DFT results

## RhCo2Ni3Al6 in Amm2, neutral Al-on-Ni antisite (site 2 of 3), 24-atom cell
r2SCAN meta-GGA results
spin polarization around the Fermi energy: 3.20 %
net μ_spin per cell: 2.675 μB
largest single-site spin moment (m_max): 0.821 μB

## Al1 Ga3 N3 P1 in R3m, rhombohedral, As substitutional on N, 1 out of 12
AM05 results
remark: doubtful: it includes the strain energy of another functional's geometry
energy of substitution: 1.12 eV

## B-type Sc2O3 in C2/m, monoclinic, P substitutional on O (site 3 of 5), 1 out of 27
r2SCAN meta-GGA results
energy of substitution: 8.08 eV

## O6 Sr2 Ta1 Ti1 in Fm-3m, cubic, neutral Sr antisite on the Ti site, calculated in a cell of 40 atoms
r2SCAN meta-GGA results
electronic density of states near the Fermi level (within about 0.4 eV): 0.119 states/eV per atom

## MnFePd2Ni4 in Pmm2, Cd substituting for Pd (next to 2 Fe, 2 Mn, 6 Ni and 2 Pd), 1 in 8
DFT (PBEsol) results
electronic density of states near the Fermi level (within about 0.4 eV): 0.864 states/eV per atom
spin polarization around the Fermi energy: -26.20 %
net μ_spin per cell: 37.43 μB
largest single-site spin moment (m_max): 3.379 μB

## (100) Sc2 Si3 surface in Fdd2, orthorhombic, film thickness 6.7 Å
DFT-LDA results
electronic density of states near the Fermi level (within about 0.2 eV): 0.510 states/eV per atom

## Rb1 S2 Sb1 in P-1, triclinic
DFT (PBEsol) results
E_form: -0.74 eV per atom

## ilmenite-type ZnSiO3 in R-3, Te substituting for Si, 1 in 8
HSE06 hybrid DFT results
calculated max. energy gap near E_F: 3.467 eV
calculated energy gap between occupied and unoccupied states: 3.467 eV

## rock-salt SnTe, Ta substitutional on Sn, 1 out of 16
r2SCAN meta-GGA results
net μ_spin per cell: 3 μB
largest single-site spin moment (m_max): 1.924 μB

## tetragonal SrHfO3 in I4/mcm, tetragonal
DD-r²SCANH results
calculated max. energy gap near E_F: 6.547 eV
calculated energy gap between occupied and unoccupied states: 6.547 eV
observed: SrHfO3 (cubic perovskite, Pm-3m): band gap = 6.1 eV

## (10-10) Ir3 La2 Ru1 surface in P6_3/mmc, hexagonal, film thickness 9.4 Å
DFT (PBEsol) results
specific surface energy: 1.78 J m⁻²

## Fe1 Mn4 Ni5 in P4/mmm, tetragonal
r²SCAN+rVV10 results
remark: doubtful: it includes the strain energy of another functional's geometry
E_form: -0.24 eV per atom

## Al3 As2 Ga2 N3 in C2, monoclinic
DFT-LDA results
remark: doubtful: it includes the strain energy of another functional's geometry
E_mix (ref. Ga5N3As2 and Al5N3As2, both C2): 36.19 meV/atom

## Br2 Cs2 I2 Sn1 in I4/mmm, tetragonal
HSE06 hybrid DFT results
lattice parameter a: 5.859 angstrom
c: 19.38 angstrom
density: 3.986 g/cm³
average distance from each atom to its closest neighbor: 3.276 angstrom
mean nearest-neighbour (NN) distance of bromine for a coordination number of 2: 2.929 angstrom

## Sc5 Si3 in P6_3/mcm, hexagonal, W substitutional on Sc (15-fold site), 1 out of 30
PET-OMAD-S (machine-learned potential) results
energy of substitution: 1.73 eV

## rhombohedral double perovskite Ba2BiTaO6, Ge substitutional on Ta, 1 out of 4
r²SCAN+D3(BJ) results
largest single-site spin moment (m_max): 0.057 μB

## Ge1 In2 S1 Te2 in I4mm, tetragonal
MS0 results
calculated band gap: 0.00 eV

## Ag1 O3 Se1, neutral Se antisite on the Ag site in a sheet, calculated in a cell of 20 atoms
DFT (PBEsol) results
electronic density of states near the Fermi level (within about 0.4 eV): 0.213 states/eV per atom

## Hg2 Mo2 O7 in P-1, triclinic, vanadium substitutional on Mo (site 1 of 2), 1 out of 8
PET-MAD-S 1.6 (machine-learned potential) results
energy of substitution: -0.09 eV

## F2 Ni1 Pt1 in R-3m, rhombohedral
HSE12 results
magnetization M: 0.58 μ_B/atom

## wurtzite AlN in P6_3mc, hexagonal, Ag substitutional on Al, 1 out of 36
HSE06 hybrid DFT results
net μ_spin per cell: 2 μB
largest single-site spin moment (m_max): 0.412 μB

## Co1 Ni3 Si4 Yb2 in C222, orthorhombic
DFT (PBEsol) results
magnetization M: 0.05 μ_B/atom

## O2 Si1 in P6_322, hexagonal, Br substitutional on O (site 1 of 2), 1 out of 24
HSE06 hybrid DFT results
calculated max. energy gap near E_F: 3.875 eV
calculated energy gap between occupied and unoccupied states: 1.881 eV
net μ_spin per cell: 1 μB
largest single-site spin moment (m_max): 0.188 μB
observed: undoped O2 Si1 (phase not stated): band gap = 9.0 eV (indirect)

## rhombohedral perovskite LaCoO3, neutral Li interstitial, 40-atom supercell, referenced to the pure elements
DFT (PBEsol) results
remark: doubtful
formation enthalpy: 0.87 eV

## Nb2Ir2GaBi in I-42d
MACE-MPA-0+D3(BJ) (machine-learned potential) results
E_form: -0.21 eV per atom

## Ba1 O12 Sr3 Ti4 in P4/mmm, tetragonal
r2SCAN meta-GGA results
lattice parameter a: 3.929 angstrom
c: 15.72 angstrom

## L12 TaCo3 in Pm-3m, Sb substituting for Ta, 25% Sb
PBEsol+DMFT results
largest persistent d-electron local moment in the paramagnet: 0.243 μB
instantaneous d-shell moment (maximum over sites): 1.440 μB

## Hf2 N4 Sc3 in C2/m, monoclinic
HSE06 hybrid DFT results
electronic density of states near the Fermi level (within about 0.2 eV): 0.238 states/eV per atom

## Pb3 Sb1 Zr5 in P6_3/mcm, hexagonal, neutral Pb antisite on the Zr site (8-fold site), 36-atom supercell, referenced to the pure elements
r2SCAN meta-GGA results
formation enthalpy: 2.46 eV

## C6 Hf4 Ta1 V1 in P1, triclinic, neutral Hf-site vacancy (site 2 of 4), calculated in a cell of 36 atoms
DFT (PBEsol) results
electronic density of states near the Fermi level (within about 0.4 eV): 0.279 states/eV per atom

## La2 Lu1 O6 Y1 in R3, rhombohedral
RS-DDH results
calculated max. energy gap near E_F: 6.100 eV
calculated energy gap between occupied and unoccupied states: 6.100 eV

## (110) Cd1 Pb2 Se1 Te2 surface in C2/m, monoclinic, film thickness 8.3 Å
r2SCAN meta-GGA results
calculated E_g^dir: 1.649 eV